a free-standing (101) film of 5 cation layers cut from tetragonal (P42/nmc) HfO2, indexed on a 3.6 × 3.6 × 5.2 Å cell, with 1 × (O replaced by 2 F) on each face per 45 Å² cell by one-shot HSE06 on r2SCAN+rVV10 orbitals and geometries (remark: not checked against measurements; the bare film is only metastable; it may have no barrier to the lower form; only metastable) => oxygen-to-fluorine substitution energy of the bare film per O replaced by 2 F (reactant HF, byproduct H$_{2}$O, negative if favorable) -2.486 eV, change in ionization potential relative to the bare film (from the bulk VBM, averaged over both surfaces) 0.77 eV
tungsten monocarbide (WC) (No. 187), WC-type crystal, [0001] tensile test, cell otherwise free to relax by r²SCAN (remark: past the first instability in r2SCAN) => ε$_{trans}$ along [2-1-10] at ε$_{axial}$ = +30% -4.3 %, ε$_{trans}$ along [2-1-10] at ε$_{axial}$ = +32.5% -4.7 %, ε$_{trans}$ along [2-1-10] at ε$_{axial}$ = +35% -5.1 %
SiC (4H polytype, (0001) surface, each top Si singly H-terminated), etch step (*C)3Si• + CF4(g) → (*C)3SiF + CF3(g) (the dangling bond taking F from CF4), lateral cell size: 0.98 nm² by RPBE//r2SCAN+rVV10 (remark: r2SCAN+rVV10 missed its lab check on barriers; on the hexagonally stacked one of this polytype's two terraces; semilocal DFT tends to lower or remove radicals' barriers) => activation energy from the adsorbed state 1.06 eV, E(TS) − E(separated reactants) 1.08 eV, transition-state energy relative to the adsorbed products 1.94 eV
amorphous Al$_{2}$O$_{3}$ on the (001) surface of bixbyite In$_{2}$O$_{3}$, In atom (bonded to 5 O at 2.10 to 2.39 Å; 2.5 Å from the defect's centre; 1.1 Å into the bixbyite In2O3 from the interface) at an O vacancy (charge +2; 0.1 Å into the amorphous Al2O3 from the interface) in a stack by HSE06 (remark: one small model of the interface; includes a wider rearrangement of the stack) => net charge on In from ground-state IAO population analysis 1.28 e
CH$_{3}$CH$_{2}$CH$_{3}$* dissociation to CH$_{3}$CH$_{2}$CH$_{2}$* + H* at the (100) surface of rhodium by r2SCAN+rVV10//rev-vdW-DF2 (remark: the same calculation in rev-vdW-DF2 missed its lab check) => barrier height from the adsorbed reactant to the transition state 0.42 eV, saddle-point energy with respect to the gaseous reactant -0.17 eV
ScF3(100) at its sixfold site, reaction Sc* + 3 F* + SiBr4(g) → Sc vacancy + ScF2Br(g) + SiFBr3(g) at a top Sc atom (originally bonded to 6 F), 1.62 nm² cell by ωB97M-V//r2SCAN+rVV10 (remark: r2SCAN+rVV10 missed its lab check on which materials etch; includes a rearrangement of the surface; the vacancy's form may be peculiar to r2SCAN+rVV10) => overall energy of reaction per atom etched 4.13 eV
N_O defect in a-Ga-Zn-O (Ga/Zn = 2/1), E$_{F}$ at the CBM, chemical potentials referenced to ½N$_{2}$ and ½O$_{2}$ by HISS (remark: a learned potential made the glass; not checked against measurements, and a related check on crystals missed; a single hole may be bound too weakly) => SD of E$_{form}$ over sites (charge state 0) 0.21 eV
Si0.5Ge0.5(100), with OH on each dimer's Si and H on its Ge, on alternate sides of the row, etch step (*GeH)(*Si)2Si(OH) + HBr(g) → (*GeH)(*Si)2SiBr + H2O(g) (HBr replacing OH), at the Si that starts bonded to O at 1.66, Si at 2.35, Si at 2.36 and Ge at 2.47 Å, whose 1.66 Å bond breaks, 1.22 nm² cell by HSE06-D3(BJ)//r2SCAN+rVV10 (remark: r2SCAN+rVV10 missed its lab check on barriers; one random arrangement of the alloy) => activation energy from the adsorbed state 0.62 eV, E(TS) − E(separated reactants) 0.14 eV, transition-state energy relative to the adsorbed products 0.95 eV
wurtzite gallium mononitride, defect pair of an Al dopant on a Ga site and a N-site vacancy, M$_{tot}$ = 1 μ_B at q = +2, M$_{tot}$ = 0 μ_B at q = +1 by r²SCAN (remark: one charge is never the lowest (negative U); the pair isn't bound at some charges; one charge would lose its carrier to a band; from an extrapolated curve; such barriers missed their lab check, and real ones can be far lower) => Marcus barrier for conduction-band electron capture by the +2 charge state 0.85 eV, non-radiative hole-capture barrier by Marcus theory, starting from charge state +1 0.24 eV
beta-Si$_{3}$N$_{4}$ (0001) (clean surface), Si atom (in Cl2Si; bonded to 2 Cl, and to 3 N of the surface) of the adsorbed product of the step SiCl3* → SiCl2* + Cl* (earlier: Si2Cl6 dissociates at its bond to SiCl3; SiCl3 = trichlorosilyl), coverage 0.67 × 10¹⁴ cm⁻² by PBEsol ΔSCF on r2SCAN+rVV10 geometries (remark: its lab check passed, but had no case like this; the surface is metastable, as it has a lower form; the product may have lower forms) => Si 2p3/2 core ionization energy (relative to the vacuum level of the surface with no adsorbate, calibrated using one experimental peak) 108.84 eV, Si 2p3/2 binding energy shift relative to the substrate peak 2.11 eV
zinc-blende gallium monoarsenide (No. 216), defect pair of a C dopant on an As site and an As-site vacancy, M$_{tot}$ = 1 μ_B at q = -1, M$_{tot}$ = 0 μ_B at q = -2 by HSE06 (remark: one charge is never the lowest (negative U); the pair isn't bound at some charges) => configuration coordinate displacement ΔQ for the -1/-2 transition 9.86 amu^½ Å, largest atomic displacement between the -1 and -2 charge states 0.70 angstrom
C (Fd-3m), Mg on C's site next to interstitial H, charge +1, spin 1, about C3v symmetry by PBEsol on HSE06 geometries (remark: such values missed their lab check; not corrected for spin contamination) => electron spin dipole-dipole part of the fine-structure parameter D 1645 MHz, absolute value of the rhombic ZFS parameter E (spin-spin part) 0.00 MHz
gaseous Si(iBu)F2, name: difluoro(isobutyl)silicon by binary-encounter-Bethe (BEB) theory on G0W0 levels//ωB97X-D3(BJ) (remark: not checked against measurements) => Maxwellian electron-impact ionization rate coefficient at T$_{e}$ = 2 eV 2.6e-16 m³/s, Maxwellian electron-impact ionization rate coefficient at T$_{e}$ = 3 eV 2.3e-15 m³/s, Maxwellian electron-impact ionization rate coefficient at T$_{e}$ = 5 eV 1.7e-14 m³/s, Maxwellian electron-impact ionization rate coefficient at T$_{e}$ = 10 eV 9.8e-14 m³/s
interstitial H near the orthorhombic HfO$_{2}$(100)/amorphous SiO$_{2}$ interface, 1.9 Å into the amorphous SiO2 from interface 1, bonded to 1 O at charge +1, bonded to 1 Si at charge -1, Fermi level at the VBM of orthorhombic HfO2, against H2 molecules by HSE06 (remark: one site in one model; its depth differs with its charge; not checked against measurements) => formation energy, charge state -1 4.30 eV
amorphous oxide of In and Ga in the atomic ratio 1:2, Ga atom (bonded to 4 O at 1.85 to 1.89 Å), quenched structure 5, no defects by LAK on r2SCAN geometries (remark: such values missed their lab check; a learned potential made the glass) => ⁷¹Ga quadrupolar coupling constant C_Q 12.4 MHz
monoclinic zirconium(IV) oxide (No. 14), defect pair of a Ga dopant on a Zr site and a Nb dopant on a Zr site, charge -1, spin 1/2, about C1 symmetry, nucleus: Nb with 7 O at 1.99 to 2.28 Å, part of the defect and with the most spin by HSE06 => site spin magnetisation (Voronoi-cell integration) 0.765 electrons, net s-electron spin within the atom's projector augmented-wave sphere 0.006 electrons, p-projected spin magnetization within the atom's PAW sphere 0.008 electrons, d-projected spin magnetization within the atom's PAW sphere 0.745 electrons
Si-Cl bond cleavage in Si(SiH$_{3}$)$_{3}$-Cl (cluster model of halogen-etched Si) by aqueous OH⁻, 4 additional explicit water molecules, 1 M etchant, associative mechanism by r2SCAN-D4/SMD//B3LYP-D4 (remark: this method missed its lab check; no saddle was found, so a constrained structure stands in for it) => ΔG‡(TS1) vs. separated reactants (Si–O formation, 25 °C) 31.1 kJ/mol
Si₂=N• dangling bond with added F near the polar-face Si$_{3}$N$_{4}$/GaN interface, Si$_{3}$N$_{4}$/GaN interface #1 (Ga-polar, (0001)), 5.4 Å on the amorphous Si$_{3}$N$_{4}$ side by r²SCAN (remark: one site in one model; the site was built around H, so may be tight; a lower structure may be missing; the passivant doesn't stay bonded at the defect; the defect moves or rebonds away from this site; not checked against measurements) => E$_{pass}$ (vs. F$_{2}$ molecules, E$_{F}$ at GaN midgap, exothermic if negative) -2.44 eV, energy of passivation by HF with release of 1/2 H$_{2}$ (exothermic if negative), Fermi level at mid-gap of GaN 0.38 eV
adsorbate-free Mo(110), band of the antisymmetric C-H stretch of CH3 bonded to N (2 modes per cell) at the reacting site before the step NMe2* → MeN=CH2* + H* (earlier: NMe2 is adsorbed alone), slab model with a cell area of 1.1 nm² by rev-vdW-DF2 (remark: such values missed their lab check in r2SCAN+rVV10) => intensity-weighted mean harmonic frequency 2944 cm⁻¹
B3 aluminum monophosphide, Rh dopant on an Al site by r²SCAN (remark: this charge state isn't settled) => Bader charge on Rh for defect charge state q = 0 0.01 e, Bader charge on Rh for defect charge state q = -1 0.06 e
gas-phase ion-pair formation e⁻ + As(SMe)3 → As(SMe)2⁺ + SMe⁻ + e⁻ by PBE0-D3(BJ)//ωB97X-D3(BJ) (remark: not checked against measurements) => thermodynamic threshold energy at 0 K 7.54 eV
Sr-doped monoclinic ZrO$_{2}$ (P21/c) with 3.12% of cation sites doped, charge-compensating O vacancies on 1.56% of O sites and uncompensated O vacancies on a further 1.56%, zero pressure, one Zr$_{31}$SrO$_{62}$ SQS by r2SCAN+rVV10 => Sr effective coordination number 5.2, mean bond length around Sr 2.451 angstrom, Zr effective coordination number 6.5, mean bond length around Zr 2.139 angstrom, O effective coordination number 3.4, mean bond length around O 2.141 angstrom
reaction Ir(EtCp)(chd)* + H* → Ir(chd)* + EtCpH* on Ir(100), EtCpH: 1-ethylcyclopentadiene, chd: 1,3-cyclohexadiene by rev-vdW-DF2 (remark: this method puts whole depositions too far uphill; an adsorbed state has a lower form, perhaps behind a barrier) => energy change of the surface reaction, each species adsorbed on its own -3.43 eV
elemental ruthenium (Ru) (No. 194), Cu–Cu solute pair (both atoms on Ru lattice sites), 96-site supercell, pair separation 2.63 Å, lattice-site separation 2.65 Å, 4 common host neighbors by r²SCAN (remark: this method missed its lab check on indium's pairs in Cu and Ag) => E$_{bind}$ (> 0 attractive, < 0 repulsive) 0.226 eV
amorphous In-Ga oxide (In:Ga = 1:5), Ga atom (bonded to 4 O at 1.81 to 1.89 Å) (the lower in coupling of 2 such), defect-free, quenched sample 3 by LAK on r2SCAN geometries (remark: such values missed their lab check; a learned potential made the glass; the sign means little, as η is near 1) => ⁷¹Ga quadrupolar coupling constant C_Q -18.1 MHz
amorphous Al$_{2}$O$_{3}$ film with W(110) top and bottom electrodes and 6.2 × 10¹⁴ cm⁻² of extra oxygen, O atom (bonded to 3 Al at 1.75 to 1.80 Å; 2.4 Å from the defect's centre; 3.4 Å into the amorphous Al2O3 from the electrode's outer plane) at F on O's site (1.8 Å into the amorphous Al2O3 from the electrode's outer plane) in a stack by PBEsol ΔSCF on r2SCAN geometries (remark: atoms' shifts narrowly missed their lab check; one small model of the interface; the stack has a lower, rebuilt form; includes a wider rearrangement of the stack; atoms move off their sites; the oxide's binding energies are probably too high) => Fermi-level-referenced O 1s binding energy (calibrated with one measured line) 531.64 eV
aq. Br$_{2}$ oxidation of GaCl$_{2}$(H$_{2}$O)-SbH$_{2}$ (Ga-Sb bond, GaSb cluster model), 3 additional explicit water molecules, 1 M etchant, stepwise oxidation by ωB97M-V/C-PCM//B3LYP-D4 (remark: this method missed its lab check; a deeper minimum may come first, from which it would be higher; rough, as its top isn't a saddle; the metal has fewer neighbors than in many solids, so may react far more easily than its film; the metal may hold too few waters; ωB97M-V's barriers on metals are below measured ones) => activation free energy at 25 °C (largest rise from the reactants or any earlier minimum) 4.8 kJ/mol, log10 of the pseudo-first-order Eyring rate constant per bond in s⁻¹ at 25 °C and 1 mol/L etchant 12.0
tetragonal rutile tin(IV) oxide, Os dopant on a Sn site, net spin moment: 0 μB for charge +2, 1 μB for charge +1, metastable defect configuration for charge +1 by r²SCAN => configuration coordinate displacement ΔQ for the +2/+1 transition 1.40 amu^½ Å, largest atomic displacement between the +2 and +1 charge states 0.07 angstrom
Hf$_{0.5}$Zr$_{0.5}$O$_{2}$/SiO$_{2}$/Si(001), Hf atom (bonded to 5 O at 2.00 to 2.11 Å; 2.1 Å from the defect's centre; 3.8 Å into the amorphous Hf0.5Zr0.5O2 from the SiO2/Hf0.5Zr0.5O2 interface nearest the channel's lower face) at an O vacancy (charge 0; 2.8 Å into the amorphous Hf0.5Zr0.5O2 from the SiO2/Hf0.5Zr0.5O2 interface nearest the channel's lower face) in a stack by r2SCAN ΔSCF on HSE06 geometries (remark: atoms' shifts narrowly missed their lab check; one small model of the interface; without the defect, a final state kept from drawing electrons into an empty level; a final state kept from drawing electrons into an empty level; the frozen core made Hf's shifts 21% too large in test molecules) => Hf 4f binding energy shift with respect to the same atom without the defect -0.38 eV
clean MgO(100) surface, ordered monolayer of the carboxylic acid C5H10O2 (R-COOH → RCOO* + H*, R = butyl, H* on a surface anion), molecules packed at 4.55 per nm², 2 to a cell by rev-vdW-DF2 (remark: not checked against measurements) => grafting energy per molecule from the vapour onto the ungrafted surface (favourable when negative) -1.72 eV, reaction energy per unit area relative to the uncoated surface and gas-phase molecules (negative = favorable) -7.8 eV/nm²
amorphous indium gallium zinc oxide with an atomic ratio of In:Ga:Zn = 4:1:1, O atom (bonded to 2 In and 2 Zn; to 2 In and 1 Zn without the defect; 2.90 Å from the defect) at an O vacancy holding two H (charge +2; as one H on metal and a hydroxyl; the missing O was bonded to 3 In and 1 Zn; nearest metals In at 2.1 Å, In at 2.3 Å, Zn at 2.3 Å, In at 2.6 Å and Ga at 3.3 Å) by HSE06 on r2SCAN geometries (remark: such values missed their lab check; a learned potential made the glass; the sign means little, as η is near 1) => ¹⁷O quadrupolar coupling constant C_Q 2.37 MHz
diamond cubic elemental silicon, Si interstitial, M$_{tot}$ = 0 μ_B at q = +2, M$_{tot}$ = 1 μ_B at q = +1 by HISS (remark: one charge is never the lowest (negative U); this method missed its lab check) => (+2/+1) thermodynamic transition level above the valence band edge 0.84 eV, (+2/+1) thermodynamic transition level below the conduction band edge 0.58 eV